Simulation summary

Rb₂AsH (space group Cmcm) by r2SCAN+rVV10 → electrons per atom (filled shells, H 1s) 1.1, band centre from the valence band top (filled shells, H 1s) -5.92 eV